Computed values

formula, symmetry, case, theory, remark, result
IGZO, P2/m, "nearest-neighbor Al_Zn–Vac_Zn pair, Ga and Zn ordered in rows, charge -1, atom: O with 1 Al at 1.82 Å and 2 Ga at 1.93 to 1.94 Å, 1.8 Å from the defect", r2SCAN ΔSCF, such values missed their lab check, core-level O 1s binding-energy shift (relative to the same site in the perfect crystal) -0.34 eV; core-level O 1s binding-energy shift (relative to the mean over O's sites in the perfect crystal) -0.07 eV; initial-state part of the O 1s shift (relative to the same site in the perfect crystal) -0.61 eV; final-state (screening) part of the O 1s shift (relative to the same site in the perfect crystal) 0.27 eV
orthorhombic Hf0.5Zr0.5O2 film between (001)-oriented tungsten electrodes, -, O atom (bonded to 2 Zr at 2.10 to 2.13 Å and 2 Hf at 2.15 to 2.35 Å; 4.4 Å into the orthorhombic Hf0.5Zr0.5O2 from the electrode's outer plane that the polarization points away from) in a stack, PBEsol ΔSCF on r2SCAN geometries, atoms' shifts narrowly missed their lab check; one small model of the interface; the shift's zero is unsure by a few tenths of an eV, core-level O 1s binding-energy shift (relative to the mean line 3 to 5.5 Å from the metal in the orthorhombic Hf0.5Zr0.5O2) 0.48 eV; initial-state part of the O 1s shift (relative to the mean line 3 to 5.5 Å from the metal in the orthorhombic Hf0.5Zr0.5O2) 0.36 eV; final-state (screening) part of the O 1s shift (relative to the mean line 3 to 5.5 Å from the metal in the orthorhombic Hf0.5Zr0.5O2) 0.12 eV
amorphous In-Ga-Zn oxide (In:Ga:Zn = 1:1:2), -, "O atom (neighbours Ga at 1.84 Å (which has 4 O), Zn at 1.94 Å (4 O), Zn at 1.94 Å (4 O); 2.58 Å from the defect) at an O vacancy holding one H (charge -1; as H on metal; the missing O was bonded to 1 In and 2 Zn; nearest metals Zn at 1.9 Å, Zn at 2.3 Å, Zn at 2.9 Å, In at 2.9 Å and Zn at 3.3 Å)", LAK ΔSCF on r2SCAN geometries, "not checked against measurements; a learned potential made the glass; it may ionize in a larger cell; metals trap two of the electrons, and in HSE06 such forms are almost never as stable as charge +1; includes a lasting rearrangement of the glass; without the cell's charged background, about 0.2 eV higher per unit of positive charge", core-level O 1s binding-energy shift (relative to its element's mean in the defect-free film) 0.46 eV
ZrO2 on Al2O3 (both amorphous), -, O atom (bonded to 2 Al at 1.79 to 1.86 Å and 1 Zr at 2.06 Å; 2.9 Å from the defect's centre; 1.0 Å into the amorphous Al2O3 from the interface) at interstitial H (charge +1; at the interface) in a stack, HSE06 ΔSCF, atoms' shifts narrowly missed their lab check; one small model of the interface, core-level O 1s binding-energy shift (relative to the same atom without the defect) 0.21 eV